First-principles data

clean Co(0001) surface, surface Co atom (bonded to 9 Co, and to Br of the adsorbate; 0.1 Å above the adsorbate-free surface's top heavy atom; one of 6 alike) beside reacted Br2 (split into 2 × Br (on Co)), areal coverage of 1.19 per square nanometer by PBEsol ΔSCF on r²SCAN+rVV10 geometries (remark: its calibration, in a metal, may not carry over; other products may be lower; about the mean of a spin-split line) → core-level Co 2p3/2 binding energy (from the Fermi level, calibrated to one measured line) 778.14 eV